Simulation summary

* amorphous In-Ga-Zn-O (In:Ga:Zn = 2:1:1), O atom (neighbours Ga at 1.84 Å (which has 4 O), Ga at 1.92 Å (5 O), In at 2.09 Å (3 O); 3.46 Å from the defect) at an O vacancy holding one H (charge 0; as H on metal; the missing O was bonded to 2 In and 1 Ga; nearest metals In at 1.7 Å, Ga at 2.0 Å, In at 2.2 Å, Zn at 3.8 Å and In at 3.9 Å): LAK on r2SCAN geometries (remark: not checked against measurements; a learned potential made the glass; it may ionize in a larger cell; this form is never the stable one in HSE06) isotropic ¹⁷O hyperfine coupling -38.6 MHz, principal ¹⁷O hyperfine value (smallest in size) -29.5 MHz, principal ¹⁷O hyperfine value (middle in size) -29.8 MHz, principal ¹⁷O hyperfine value (largest in size) -56.6 MHz
* RhCl(PF3)2 adsorbed on Rh(100): optB88-vdW//rev-vdW-DF2 (remark: the same calculation in rev-vdW-DF2 missed its lab check; a bond is so stretched that an adsorbate may be little more than its pieces; some starts fell apart, so it may be short-lived) adsorption energy (negative if bound) -4.00 eV, formation energy (against Rh(s), HCl(g), HF(g), PH3(g) and H2(g)) -7.02 eV
* gas-phase dissociative ionization e⁻ + SiBr(NMe2)3 → SiBr(NMe2)2 + NMe2⁺ (rearranged) + 2 e⁻: B2GP-PLYP-D3(BJ)//ωB97X-D3(BJ) (remark: not checked against measurements) thermochemical threshold energy at 0 K 9.88 eV
* clean Ni(111) surface, band of the Ni-O stretch of O bonded to Mo and Ni (2 modes per cell) at the reacting site after the step MoO2Cl2 → MoO2Cl* + Cl*, in-plane cell area of 0.8 nm²: rev-vdW-DF2 (remark: not checked against measurements; the product may have lower forms) infrared intensity (per cell, field normal to the surface) 2.0 km/mol